rev-vdW-DF2 run on Ru(acac)2(CO) adsorbed on Al/Ru-terminated RuAl(110), acac: acetylacetonate finished: maximum Ru-O bond length within the adsorbate = 2.28 Å, maximum C-O bond length within the adsorbate = 1.42 Å, Ru–C bond length in the adsorbate = 2.09 Å